Crystal, Case, Method, Remark, Reaction energy (each species adsorbed separately) [eV]
the reaction MoO2F2* → MoO2F* + F* on Mo(111), -, rev-vdW-DF2, this method puts whole depositions too far uphill, -0.37
N2* → 2 N* on O-precovered Ru(0001) (11.8 O/nm²), 1.02 nm² cell, RPBE//rev-vdW-DF2, not checked against measurements, 0.80